First-principles data

formula  symmetry  functional  remark  mean atomic volume [Å3/atom]
SrMg2Al2N4  Cm  hybrid DFT (HSE06)  -  12
AgAl4  #139  DFT (r2SCAN)  -  16
BaNaSF  P4/nmm  DFT (r2SCAN)  -  22
ScZrSi  #129  r2SCAN+rVV10  -  20
In3GaAs4  #38  DFT-PBEsol  -  28
SrHN  I4mm  optB88-vdW  -  15
ScHf3N4  #221  N12  -  11
Pt2CoPdNi12  #42  PET-OMat-S (machine-learned potential)  -  12
Pd8AgZn2  Immm  DFT-PBEsol  -  15
Sc3BiTe2  #139  PET-OMAD-S (machine-learned potential)  -  25
Y3CBi  #127  PET-OMAD-S (machine-learned potential)  doubtful  23
Sr2MgAg  #123  PET-OMat-S (machine-learned potential)  -  33